Calculated properties

antiperovskite Sr₃PbO in Pm-3m was studied in DFT-PBEsol, where its frequency of the lowest Γ-point optical mode (negative values denote imaginary frequencies) equals 69.15 cm-1.
ScIn₃O₆ (scandium indium oxide) in P-6m2 was studied in DFT-PBEsol, where its bulk elastic modulus equals 161 GPa.
Y6Pd2LiHg3 in I4mm was studied in DFT-HSE06, where its ΔE_f equals -0.67 eV per atom.
Sr₃PbSe₄ (strontium lead selenide) in Pmmm was studied in PET-OMat-S (machine-learned potential), where its bulk elastic modulus equals 39 GPa.
Sn4SSeTe2 in R-3m (at 1.5 GPa) was studied in DFT-PBEsol, where its frequency of the lowest Γ-point optical mode (negative values denote imaginary frequencies) equals 44.51 cm-1.
Within SevenNet-l3i5 (machine-learned potential), Sn₃InO (tin indium oxide) in Pm-3m (+2% (001) biaxial strain) (remark: without LO-TO splitting) is found to have a highest optical phonon frequency at Γ of 101 cm-1.
Within r2SCAN+D3(BJ), Sc4SeS3Cl4 in Fmm2 is found to have an atomic volume of 23.3 Å³/atom.
Hg₄SSeTe₂ in P3m1 (lattice fixed to that of Cd₄SSeTe₂) was studied in DFT-r2SCAN, where its frequency of the lowest Γ-point optical mode (negative values denote imaginary frequencies) equals 12.85 cm-1.